Calculated properties

AlTi2N (space group #194), carbon trapped by the aluminum vacancy, 3 Ti and 2 Al around the carbon atom by r2SCAN+rVV10 on rescaled r2SCAN geometries (remark: not checked against measurements; the lowest interstitial has a host atom off its site, which may take a high barrier to reach; in the undisturbed crystal it would dissolve less, bind to vacancies more strongly and perhaps move faster; a site further from the vacancy may bind it more) => binding energy of interstitial carbon to the vacancy excluding ZPE (positive for attraction) -0.05 eV, trapping energy of interstitial carbon at the vacancy (positive if trapping is favourable, including r2SCAN zero-point energy) -0.01 eV